Calculated properties

compound  symmetry  system  method  remark  result
C  Fd-3m  Se on C's site, net spin 0 μB at charge 0 and 1 μB at charge -1, in a metastable form at charge 0  DFT-r2SCAN  one charge would lose its carrier to a band; such barriers missed their lab check, and real ones can be far lower  classical e⁻ capture barrier (CCD curve crossing, q_initial = 0) 0.24 eV
rutile (TiO2)  -  missing Ti atom (v_Ti), net spin moment: 0 μB for charge -2, 1 μB for charge -3, metastable defect configuration for charge -3  HISS  one charge is never the lowest (negative U); depends on the cell's size; the host also self-traps holes; such barriers missed their lab check, and real ones can be far lower  Eb,p (classical, CC diagram, q = -3 before capture) 1.21 eV
wurtzite ZnO  P63mc  Ga on Zn's site next to a vacancy of Zn, net spin 2 μB at charge +1 and 1 μB at charge 0  DFT-r2SCAN  less sure for a partly filled level; one charge would lose its carrier to a band; from an extrapolated curve; such barriers missed their lab check, and real ones can be far lower  classical e⁻ capture barrier (CCD curve crossing, q_initial = +1) 1.33 eV
tetragonal SrTiO3  -  Co replacing Ti (Co_Ti), net spin moment: 3 μB for charge 0, 4 μB for charge -1, metastable defect configuration for charge 0  HISS  depends on the cell's size; may include a distortion of the host itself; such barriers missed their lab check, and real ones can be far lower  classical e⁻ capture barrier (CCD curve crossing, q_initial = 0) 0.81 eV
zinc-blende GaAs  No. 216  native As interstitial (As_i), net spin moment: 1 μB for charge 0, 0 μB for charge -1, metastable defect configuration for charge 0  DFT-r2SCAN  such barriers missed their lab check, and real ones can be far lower  classical e⁻ capture barrier (CCD curve crossing, q_initial = 0) 0.01 eV; ΔEb for e⁻ capture (Marcus), initial charge state 0 0.00 eV; ΔEb for h⁺ capture (Marcus), initial charge state -1 0.18 eV
ZrSiO4  I41/amd  P on Si's site, net spin 1 μB at charge 0 and 0 μB at charge -1, in a metastable form at charge 0  DFT-r2SCAN  one charge is never the lowest (negative U); it has rearranged away from the named sites; a lower electronic state was found; one vibration describes it poorly; such barriers missed their lab check, and real ones can be far lower  classical e⁻ capture barrier (CCD curve crossing, q_initial = 0) 0.15 eV; ΔEb for e⁻ capture (Marcus), initial charge state 0 0.09 eV; Eb,p (classical, CC diagram, q = -1 before capture) 0.54 eV; ΔEb for h⁺ capture (Marcus), initial charge state -1 0.30 eV
monoclinic HfO2  -  Si-vacancy pair (Si_Hf–v_O), O site with Hf coordination number 3 and average bond distance 2.08 Å, supercell moment 0 μB for charge -2, 1 μB for charge -3, metastable atomic arrangement for charge -3  DFT-r2SCAN  a lower electronic state was found; it has rearranged away from the named sites; one charge is never the lowest (negative U); such barriers missed their lab check, and real ones can be far lower  classical e⁻ capture barrier (CCD curve crossing, q_initial = -2) 0.23 eV
monoclinic Ga2O3  -  Ca replacing Ga (Ca_Ga), at the Ga site with 6 O neighbors (average distance 2.00 Å), spin moment 1 μB in the 0 charge state and 0 μB in the -1 charge state  DD-r2SCAN  the carrier changes its orbital on the way; the host also self-traps holes; from an extrapolated curve; such barriers missed their lab check, and real ones can be far lower  Eb,p (classical, CC diagram, q = -1 before capture) 0.02 eV
quartz (SiO2)  No. 154  Al-Zr pair (Al_Si–Zr_Si), net spin moment: 2 μB for charge +1, 1 μB for charge 0, metastable defect configuration for charge +1  DFT-HSE06  the same atoms are lower as another defect; from an extrapolated curve; such barriers missed their lab check, and real ones can be far lower  Eb,p (classical, CC diagram, q = 0 before capture) 0.22 eV; ΔEb for h⁺ capture (Marcus), initial charge state 0 0.23 eV
Si2N2O  No. 36  Cu replacing Si (Cu_Si), M_tot = 1 μ_B at q = -2, M_tot = 0 μ_B at q = -3  DD-r2SCAN  such barriers missed their lab check, and real ones can be far lower  classical e⁻ capture barrier (CCD curve crossing, q_initial = -2) 0.07 eV; ΔEb for e⁻ capture (Marcus), initial charge state -2 0.04 eV
ordered Hf0.5Zr0.5O2  No. 7  oxygen–zirconium divacancy (v_O–v_Zr), on the O sublattice with 1 Hf and 2 Zr neighbours, average bond length 2.11 Å, total magnetization 0 μB for q = 0 and 1 μB for q = -1  DFT-HSE06  one charge is never the lowest (negative U); the carrier changes its orbital on the way; from an extrapolated curve; such barriers missed their lab check, and real ones can be far lower  classical e⁻ capture barrier (CCD curve crossing, q_initial = 0) 0.00 eV; ΔEb for e⁻ capture (Marcus), initial charge state 0 0.01 eV
4H-SiC  -  Mg-Mg pair (Mg_Si–Mg_Si), hexagonal and quasi-cubic Si sites, net spin 2 μB at charge 0 and 3 μB at charge -1, metastable configuration at charge 0  DFT-r2SCAN  may be a broken-symmetry spin state; the spin is unsure; such barriers missed their lab check, and real ones can be far lower  Eb,p (classical, CC diagram, q = -1 before capture) 0.08 eV; ΔEb for h⁺ capture (Marcus), initial charge state -1 0.04 eV
monoclinic ZrO2  -  Be replacing Zr (Be_Zr), net spin moment: 0 μB for charge 0, 1 μB for charge -1, metastable defect configuration for charge -1  DFT-r2SCAN  it has rearranged away from the named sites; the same atoms are lower as another defect; one charge is never the lowest (negative U); one vibration describes it poorly; the host also self-traps holes; from an extrapolated curve; such barriers missed their lab check, and real ones can be far lower  Eb,p (classical, CC diagram, q = -1 before capture) 0.68 eV; ΔEb for h⁺ capture (Marcus), initial charge state -1 0.38 eV
InGaZnO4  P2/m  N on O's site next to Sn on In's site, with its cations ordered, on the In site with 6 O neighbours at a mean 2.19 Å and the O site with 1 Ga + 3 In neighbours at a mean 2.15 Å, net spin 1 μB at charge +3 and 2 μB at charge +2, in a metastable form at charge +2  DFT-r2SCAN  it has rearranged away from the named sites; one charge is never the lowest (negative U); the pair isn't bound at some charges; one vibration describes it poorly; such barriers missed their lab check, and real ones can be far lower  Eb,p (classical, CC diagram, q = +2 before capture) 0.08 eV
α-Al2O3  R-3c  Co on Al's site, net spin 2 μB at charge 0 and 3 μB at charge -1, in a metastable form at charge 0  DD-r2SCAN  a lower electronic state was found; from an extrapolated curve; such barriers missed their lab check, and real ones can be far lower  Eb,p (classical, CC diagram, q = -1 before capture) 0.63 eV
zinc-blende ZnS  No. 216  Ti replacing Zn (Ti_Zn), M_tot = 0 μ_B at q = +2, M_tot = 1 μ_B at q = +1  HISS  such barriers missed their lab check, and real ones can be far lower  Eb,p (classical, CC diagram, q = +1 before capture) 0.00 eV; ΔEb for h⁺ capture (Marcus), initial charge state +1 0.01 eV
wurtzite GaN  P63mc  Fe on Ga's site next to In on Ga's site, net spin 5 μB at charge 0 and 4 μB at charge -1, in a metastable form at charge -1  DFT-r2SCAN  one charge would lose its carrier to a band; such barriers missed their lab check, and real ones can be far lower  classical e⁻ capture barrier (CCD curve crossing, q_initial = 0) 0.19 eV; ΔEb for e⁻ capture (Marcus), initial charge state 0 0.19 eV; Eb,p (classical, CC diagram, q = -1 before capture) 2.26 eV; ΔEb for h⁺ capture (Marcus), initial charge state -1 2.34 eV
rutile SnO2  -  Au replacing Sn (Au_Sn), M_tot = 1 μ_B at q = 0, M_tot = 2 μ_B at q = -1  DD-r2SCAN  the spin is unsure; such barriers missed their lab check, and real ones can be far lower  classical e⁻ capture barrier (CCD curve crossing, q_initial = 0) 0.00 eV; ΔEb for e⁻ capture (Marcus), initial charge state 0 0.00 eV; ΔEb for h⁺ capture (Marcus), initial charge state -1 0.69 eV
α-quartz GeO2  -  interstitial H (H_i), M_tot = 1 μ_B at q = 0, M_tot = 0 μ_B at q = -1  DD-r2SCAN  one charge is never the lowest (negative U); one vibration describes it poorly; such barriers missed their lab check, and real ones can be far lower  classical e⁻ capture barrier (CCD curve crossing, q_initial = 0) 0.00 eV; ΔEb for e⁻ capture (Marcus), initial charge state 0 0.02 eV; ΔEb for h⁺ capture (Marcus), initial charge state -1 1.11 eV
HfSiO4  I41/amd  Bi on Hf's site, net spin 1 μB at charge 0 and 0 μB at charge -1  DD-r2SCAN  such barriers missed their lab check, and real ones can be far lower  Eb,p (classical, CC diagram, q = -1 before capture) 1.00 eV; ΔEb for h⁺ capture (Marcus), initial charge state -1 0.71 eV
zinc-blende InP  F-43m  In on P's site, net spin 3 μB at charge +1 and 2 μB at charge 0  DFT-HSE06  from an extrapolated curve; such barriers missed their lab check, and real ones can be far lower  classical e⁻ capture barrier (CCD curve crossing, q_initial = +1) 0.12 eV
wurtzite AlN  No. 186  S-vacancy pair (S_N–v_Al), M_tot = 1 μ_B at q = -1, M_tot = 0 μ_B at q = -2  DFT-r2SCAN  from an extrapolated curve; such barriers missed their lab check, and real ones can be far lower  Eb,p (classical, CC diagram, q = -2 before capture) 1.51 eV
diamond-cubic Ge  Fd-3m  Al on Ge's site next to N on Ge's site, net spin 0 μB at charge 0 and 1 μB at charge -1  DFT-HSE06  one charge is never the lowest (negative U); the carrier changes its orbital on the way; such barriers missed their lab check, and real ones can be far lower  Eb,p (classical, CC diagram, q = -1 before capture) 0.00 eV
rock-salt MgO  -  Cr replacing Mg (Cr_Mg), M_tot = 3 μ_B at q = +1, M_tot = 4 μ_B at q = 0  DD-r2SCAN  from an extrapolated curve; such barriers missed their lab check, and real ones can be far lower  classical e⁻ capture barrier (CCD curve crossing, q_initial = +1) 0.27 eV